Calculated properties

Calculations on ordered Ta0.5Nb2.5As2Se5 in I4mm, no. 107 with r²SCAN yield an E_g^dir (r2SCAN starting bands) of 1.16 eV.
With r²SCAN, we obtain for Sn2AlCuP4 in I-42m, no. 121 an E_g^dir (r2SCAN starting bands) of 0.81 eV.
Calculations on B3AsSe6 in Pa-3 with r²SCAN yield an E_g^dir (r2SCAN starting bands) of 2.68 eV.
With r²SCAN, we obtain for SrCaCdAs2 in Cmc21 an E_g^dir (r2SCAN starting bands) of 1.16 eV.